Simulation summary

At the detailed balance with unit sticking on optB88-vdW//rev-vdW-DF2 level, Al(CH3)Cl2 adsorbed on Al/Rh-terminated RhAl(110) (remark: the same calculation in rev-vdW-DF2 missed its lab check on binding energies; some starts fell apart, so it may be short-lived) shows a log10 of the desorption rate constant in s⁻¹ (200 °C) of -1.6, a log10 of the desorption rate constant in s⁻¹ (300 °C) of 1.5 and a log10 of the desorption rate constant in s⁻¹ (400 °C) of 3.7. According to detailed balance with unit sticking on rev-vdW-DF2, CH3 adspecies on the Si termination of tetragonal WSi2(112) (remark: this method missed its lab check on binding energies) has a log10 of the desorption rate constant in s⁻¹ (200 °C) of -13.3, a log10 of the desorption rate constant in s⁻¹ (300 °C) of -8.2 and a log10 of the desorption rate constant in s⁻¹ (400 °C) of -4.7. At the detailed balance with unit sticking on r2SCAN+rVV10//rev-vdW-DF2 level, AlCl(ads) on Al3Ti(110) with Al termination (remark: the same calculation in rev-vdW-DF2 missed its lab check on binding energies) shows a log10 of the desorption rate constant in s⁻¹ (200 °C) of -10.5, a log10 of the desorption rate constant in s⁻¹ (300 °C) of -6.0 and a log10 of the desorption rate constant in s⁻¹ (400 °C) of -2.8. According to detailed balance with unit sticking on r2SCAN+rVV10//rev-vdW-DF2, CH3C(CH2)NH2 adsorbed on Mo/N-terminated β-Mo2N(001) (remark: the same calculation in rev-vdW-DF2 missed its lab check on binding energies) has a log10 of the desorption rate constant in s⁻¹ (200 °C) of -6.8, a log10 of the desorption rate constant in s⁻¹ (300 °C) of -2.4 and a log10 of the desorption rate constant in s⁻¹ (400 °C) of 0.7. According to detailed balance with unit sticking on rev-vdW-DF2, HCHO on the (0001) surface of ruthenium (remark: this method missed its lab check on binding energies) has a log10 of the desorption rate constant in s⁻¹ (200 °C) of 3.1, a log10 of the desorption rate constant in s⁻¹ (300 °C) of 5.5 and a log10 of the desorption rate constant in s⁻¹ (400 °C) of 7.2. At the detailed balance with unit sticking on r2SCAN+rVV10//rev-vdW-DF2 level, AlH2(Me-amd) adsorbed on Al/Ni-terminated NiAl(110) (Me-amd: N,N'-dimethylacetamidinate) (remark: the same calculation in rev-vdW-DF2 missed its lab check on binding energies) shows a log10 of the desorption rate constant in s⁻¹ (200 °C) of -9.7, a log10 of the desorption rate constant in s⁻¹ (300 °C) of -5.0 and a log10 of the desorption rate constant in s⁻¹ (400 °C) of -1.7. According to detailed balance with unit sticking on r2SCAN+rVV10//rev-vdW-DF2, CH3CH2CH2CH3 adsorbed on Si-terminated Mo3Si(110) (remark: the same calculation in rev-vdW-DF2 missed its lab check on binding energies) has a log10 of the desorption rate constant in s⁻¹ (200 °C) of 11.5, a log10 of the desorption rate constant in s⁻¹ (300 °C) of 12.2 and a log10 of the desorption rate constant in s⁻¹ (400 °C) of 12.6. At the detailed balance with unit sticking on r2SCAN+rVV10//rev-vdW-DF2 level, AlClI2* on γ-TiAl(110) with Al termination (remark: the same calculation in rev-vdW-DF2 missed its lab check on binding energies; the slab's lower magnetic state isn't used) shows a log10 of the desorption rate constant in s⁻¹ (200 °C) of -6.8, a log10 of the desorption rate constant in s⁻¹ (300 °C) of -2.6 and a log10 of the desorption rate constant in s⁻¹ (400 °C) of 0.3. At the detailed balance with unit sticking on optB88-vdW//rev-vdW-DF2 level, surface-bound CH3F on IrSi (011) in the b < a < c axis setting, Si-terminated (remark: the same calculation in rev-vdW-DF2 missed its lab check on binding energies) shows a log10 of the desorption rate constant in s⁻¹ (200 °C) of 11.4, a log10 of the desorption rate constant in s⁻¹ (300 °C) of 11.9 and a log10 of the desorption rate constant in s⁻¹ (400 °C) of 12.2. At the detailed balance with unit sticking on RPBE//rev-vdW-DF2 level, MoF5 on the (321) surface of molybdenum (remark: the same calculation in rev-vdW-DF2 missed its lab check on binding energies; some starts fell apart, so it may be short-lived) shows a log10 of the desorption rate constant in s⁻¹ (200 °C) of -15.2, a log10 of the desorption rate constant in s⁻¹ (300 °C) of -9.3 and a log10 of the desorption rate constant in s⁻¹ (400 °C) of -5.2. According to detailed balance with unit sticking on r2SCAN+rVV10//rev-vdW-DF2, Si2H6 adsorbed on W(110) (remark: the same calculation in rev-vdW-DF2 missed its lab check on binding energies; an adsorbate has partly split) has a log10 of the desorption rate constant in s⁻¹ (200 °C) of -40.7, a log10 of the desorption rate constant in s⁻¹ (300 °C) of -30.5 and a log10 of the desorption rate constant in s⁻¹ (400 °C) of -23.4. According to detailed balance with unit sticking on r2SCAN+rVV10//rev-vdW-DF2, SiH3CH3 on the (111) surface of copper (remark: the same calculation in rev-vdW-DF2 missed its lab check on binding energies) has a log10 of the desorption rate constant in s⁻¹ (200 °C) of 7.9, a log10 of the desorption rate constant in s⁻¹ (300 °C) of 9.2 and a log10 of the desorption rate constant in s⁻¹ (400 °C) of 10.1. At the detailed balance with unit sticking on r2SCAN+rVV10//rev-vdW-DF2 level, I2(ads) on NbSi2(10-12) with Si termination (remark: the same calculation in rev-vdW-DF2 missed its lab check on binding energies; some starts fell apart, so it may be short-lived) shows a log10 of the desorption rate constant in s⁻¹ (200 °C) of 8.2, a log10 of the desorption rate constant in s⁻¹ (300 °C) of 9.3 and a log10 of the desorption rate constant in s⁻¹ (400 °C) of 10.1. According to detailed balance with unit sticking on rev-vdW-DF2, CH3Br on Si-terminated C54-TiSi2(111) (remark: this method missed its lab check on binding energies) has a log10 of the desorption rate constant in s⁻¹ (200 °C) of 11.4, a log10 of the desorption rate constant in s⁻¹ (300 °C) of 12.0 and a log10 of the desorption rate constant in s⁻¹ (400 °C) of 12.3. At the detailed balance with unit sticking on rev-vdW-DF2 level, surface-bound SiCl2F2 on PtSi (011) in the b < a < c axis setting, Si-terminated (remark: this method missed its lab check on binding energies) shows a log10 of the desorption rate constant in s⁻¹ (200 °C) of 13.2, a log10 of the desorption rate constant in s⁻¹ (300 °C) of 13.6 and a log10 of the desorption rate constant in s⁻¹ (400 °C) of 13.8. According to detailed balance with unit sticking on rev-vdW-DF2, the cyclo[CH2CH2CH2CH2CHCH] surface species on cobalt (0001) (remark: this method missed its lab check on binding energies) has a log10 of the desorption rate constant in s⁻¹ (200 °C) of 5.9, a log10 of the desorption rate constant in s⁻¹ (300 °C) of 7.9 and a log10 of the desorption rate constant in s⁻¹ (400 °C) of 9.3. At the detailed balance with unit sticking on r2SCAN+rVV10//rev-vdW-DF2 level, H2O on the (211) surface of rhodium (remark: the same calculation in rev-vdW-DF2 missed its lab check on binding energies; the slab's lower magnetic state isn't used) shows a log10 of the desorption rate constant in s⁻¹ (200 °C) of 6.8, a log10 of the desorption rate constant in s⁻¹ (300 °C) of 8.1 and a log10 of the desorption rate constant in s⁻¹ (400 °C) of 8.9. According to detailed balance with unit sticking on RPBE//rev-vdW-DF2, NH3 on Co/Si-terminated CoSi2(110) (remark: the same calculation in rev-vdW-DF2 missed its lab check on binding energies) has a log10 of the desorption rate constant in s⁻¹ (200 °C) of 9.6, a log10 of the desorption rate constant in s⁻¹ (300 °C) of 10.6 and a log10 of the desorption rate constant in s⁻¹ (400 °C) of 11.2. At the detailed balance with unit sticking on rev-vdW-DF2 level, the cyclo[CH(CH2CH3)CH2CH2CH2CH2] surface species on iridium (111) (remark: this method missed its lab check on binding energies) shows a log10 of the desorption rate constant in s⁻¹ (200 °C) of 7.6, a log10 of the desorption rate constant in s⁻¹ (300 °C) of 9.3 and a log10 of the desorption rate constant in s⁻¹ (400 °C) of 10.4. At the detailed balance with unit sticking on optB88-vdW//rev-vdW-DF2 level, HiPr-amd adsorbed on Al-terminated θ-CuAl2(001) (HiPr-amd: N,N'-diisopropylacetamidine) (remark: the same calculation in rev-vdW-DF2 missed its lab check on binding energies) shows a log10 of the desorption rate constant in s⁻¹ (200 °C) of 0.0, a log10 of the desorption rate constant in s⁻¹ (300 °C) of 3.6 and a log10 of the desorption rate constant in s⁻¹ (400 °C) of 6.1. According to detailed balance with unit sticking on RPBE//rev-vdW-DF2, cyclo[C(CH2)CHCHCHCH] adsorbed on Al/Sc-terminated Al3Sc(111) (remark: the same calculation in rev-vdW-DF2 missed its lab check on binding energies) has a log10 of the desorption rate constant in s⁻¹ (200 °C) of 5.8, a log10 of the desorption rate constant in s⁻¹ (300 °C) of 7.9 and a log10 of the desorption rate constant in s⁻¹ (400 °C) of 9.3. At the detailed balance with unit sticking on RPBE//rev-vdW-DF2 level, Sc(acac)3 adsorbed on Sc/Si-terminated ScSi(010) (axes c < a < b) (acac: acetylacetonate) (remark: the same calculation in rev-vdW-DF2 missed its lab check on binding energies; the program warned about an electronic state) shows a log10 of the desorption rate constant in s⁻¹ (200 °C) of -1.7, a log10 of the desorption rate constant in s⁻¹ (300 °C) of 2.5 and a log10 of the desorption rate constant in s⁻¹ (400 °C) of 5.4. At the detailed balance with unit sticking on optB88-vdW//rev-vdW-DF2 level, MoO2I adspecies on the Si termination of tetragonal MoSi2(112) (remark: the same calculation in rev-vdW-DF2 missed its lab check on binding energies; the surface itself rearranges) shows a log10 of the desorption rate constant in s⁻¹ (200 °C) of -33.2, a log10 of the desorption rate constant in s⁻¹ (300 °C) of -24.1 and a log10 of the desorption rate constant in s⁻¹ (400 °C) of -17.8. At the detailed balance with unit sticking on rev-vdW-DF2 level, CH2CCH2 on Ni-terminated δ-Ni2Si(100), indexed with b < a < c (remark: this method missed its lab check on binding energies) shows a log10 of the desorption rate constant in s⁻¹ (200 °C) of -0.7, a log10 of the desorption rate constant in s⁻¹ (300 °C) of 2.4 and a log10 of the desorption rate constant in s⁻¹ (400 °C) of 4.6.